Compound & Space group & System & Theory & Remark & Result & lab value \\
\hline
Ag$_{2}$HgSnSTe$_{3}$ & Cm & - & SG4 & - & frequency of the lowest Γ-point optical mode (negative values denote imaginary frequencies) 21.32 1/cm & - \\
ordered PtCd$_{0.5}$Zn$_{0.5}$ & P4/mmm & - & r2SCAN+D3(BJ)-ATM+SOC & - & E$_{form}$ -0.49 eV atom⁻¹ & - \\
CaAgSi$_{3}$ & I4mm & - & DFT (PBEsol) & - & DOS within ~0.2 eV of E$_{F}$ 0.217 states/eV per atom; direction-averaged Drude plasma frequency 5.616 eV; intraband plasma energy for polarisation parallel to the basal plane 6.626 eV; (ρλ)_avg over directions 16.34 10⁻¹⁶ Ω m²; ρλ figure of merit for basal-plane transport 12.18 10⁻¹⁶ Ω m² & - \\
Ag$_{2}$ZnF$_{4}$ & I$\bar{4}$ & - & r2SCAN meta-GGA & - & mass density 4.154 g/cm3; nearest-neighbor distance averaged over all atoms 2.020 angstrom; unit cell dimension a 5.087 angstrom; cell parameter along the c axis 11.03 angstrom; F-site bond length averaged over the 3 nearest neighbours 2.182 angstrom & - \\
chalcopyrite CuBSe$_{2}$ & - & +1.5% [110] uniaxial strain & HSE06 hybrid DFT & - & computed minimum direct band gap 2.356 eV & - \\
CaLa$_{2}$Ga$_{3}$ & P4/mmm & +2.4% [001] uniaxial strain & DFT (PBEsol) & - & cell volume per atom 24.9 Å^3/atom & - \\
SrPb$_{5}$Te$_{6}$ & C2/m & - & r2SCAN meta-GGA & without LO-TO splitting & highest Γ-point phonon frequency 123 1/cm & - \\
InAl$_{2}$PAs$_{2}$ & Imm2 & at 2 GPa & MACE-MPA-0 (machine-learned potential) & - & cell volume per atom 23.7 Å^3/atom & - \\
PbSn$_{3}$Se$_{3}$S & Amm2 & - & DFT (PBEsol) & - & highest zone-center phonon frequency of the computed cell 181.4 1/cm & - \\
AgGaSe$_{2}$ (silver gallium selenide) & P$\bar{4}$m2 & +1.6% [110] uniaxial strain & r2SCAN meta-GGA & - & frequency of the lowest Γ-point optical mode (negative values denote imaginary frequencies) 39.39 1/cm; Tr(κ$_{L}$)/3 at 300 K 1.595 W m-1 K-1; in-plane (⊥ c) lattice thermal conductivity at 300 K 1.868 W m-1 K-1; lattice contribution to the c-axis thermal conductivity at 300 K 1.047 W m-1 K-1; mean κ$_{lat}$ of the monoisotopic crystal at T = 300 K 1.605 W m-1 K-1 & unstrained AgGaSe2 (I-42d): thermal conductivity 1.1 W/(m K) (single crystal, in the basal plane), thermal conductivity 1 W/(m K) (single crystal, along c); unstrained AgGaSe2 (chalcopyrite, I-42d): thermal conductivity 0.011 W/(cm K) (single crystal) \\
Ni$_{2}$Si (dinickel silicide) & Fm$\bar{3}$m & - & LAK & - & DOS within ~0.2 eV of E$_{F}$ 0.689 states/eV per atom; average Fermi velocity 4.187 10⁵ m/s & - \\
La$_{5}$TiAl$_{2}$C$_{2}$ & I4/mmm & - & DFT (PBEsol) & - & DOS within ~0.4 eV of E$_{F}$ 0.774 states/eV per atom; polycrystalline shear modulus in the Voigt-Reuss-Hill approximation 40.43 GPa; isotropic Young's modulus in the Voigt–Reuss–Hill (VRH) scheme 101.5 GPa; highest zone-center phonon frequency of the computed cell 524.4 1/cm; ν$_{VRH}$ 0.255; longitudinal acoustic velocity (polycrystalline average) 4.708 km/s & - \\